crystal & symmetry & system & functional & ¹³C isotropic hyperfine parameter a$_{iso}$ [MHz] & b(¹³C) (where A∥ = a + 2b) [MHz] & site spin magnetisation (Voronoi-cell integration) [electrons] & s-projected spin magnetization within the atom's PAW sphere [electrons] & integrated p spin density inside the atomic PAW sphere [electrons] \\
\hline
4H-SiC & P6$_3$mc, no. 186 & $\mathrm{Ge_{Si}}$–$\mathrm{V_{C}}$ complex, 4H polytype, charge -1, spin 1/2, on the hexagonal site of C and the hexagonal site of Si, about C1 symmetry, nucleus: C with 4 Si at 1.87 to 1.89 Å, 4.81 Å from the atom with the most spin & DFT-HSE06 & 21.4 & 3.13 & 0.033 & 0.003 & 0.016 \\